According to DFT (r2SCAN), Zr5Ru4In [P4/mmm] (-2.4% uniaxial strain along [100]) has a longitudinal stress in uniaxial tension (+) or compression (−) of -5.773 GPa.
According to r²SCANh, Ce2S2Te [#164] (fixed Lu2S2Te cell) has a highest spin moment of any atom of 0.948 μB.
At the DFT (r2SCAN) level, In3Ca [#221] shows a volume of 26 A^3/atom.
At the HISS level, CeNi [Cmcm] (+1% uniaxial strain along [010], other dimensions held) shows a density of electronic states g(E) within roughly 0.2 eV on either side of the Fermi level of 0.598 states/eV per atom and an average Fermi velocity of 3.239 10⁵ m/s.
At the BEEF-vdW level, MoNbSe4 [#160] (pressure: 8 GPa) shows a calculated band gap of 0.0 eV.
According to DFT-PBEsol, Al2GaIn5N4As4 [#6] has a density of electronic states g(E) within roughly 0.4 eV on either side of the Fermi level of 0.109 states/eV per atom.
According to PET-OMAD-S (machine-learned potential), Ag7Ge [#225] (under biaxial strain of -0.5% in the (001) plane) has a volume of 17 A^3/atom.
According to DFT (r2SCAN), TiCu2SeTe2 [#36] (ε = -1.5% along [010], all other strain components zero) has a calculated band gap of 0.0 eV.
According to MACE-MPA-0 (machine-learned potential), NiCoLa2C [#123] has an elastic constant C44 of 4.31 GPa and a VRH Poisson's ratio of 0.381.
At the DFT-PBEsol level, Ni4Pt2FeMn [#25] shows a largest Ni–ligand distance in the first coordination shell of 2.664 Å.
At the r²SCAN+rVV10+SOC level, Ga10Cu3FeBa2 [#8] (pressure: 7.5 GPa) shows a density of electronic states g(E) within roughly 0.4 eV on either side of the Fermi level of 0.337 states/eV per atom.
At the hybrid DFT (HSE06) level, TaRbCs2S2Se2 [#42] shows a calculated band gap of 3.3 eV.
According to Stillinger-Weber (force field), Cd8SeTe7 [#25] has a minimum optical phonon frequency ω_min at the Γ point (imaginary modes negative) of 49.91 cm^-1.
At the DFT (LDA) level, SiGe5N8 [Pm] shows an electron effective mass of 0.31 m_0.
At the hybrid DFT (HSE06) level, Al4GaAsSb4 [#44] (pressure: 1 GPa) shows a calculated band gap of 1.4 eV.
At the r²SCAN+D3(BJ) level, Sn2HfSSe5 [#156] (ε_[1-100] = +1.5%, uniaxial) shows an E(ε) − E(0) of 1.930 meV atom⁻¹ and a longitudinal stress in uniaxial tension (+) or compression (−) of 1.646 GPa.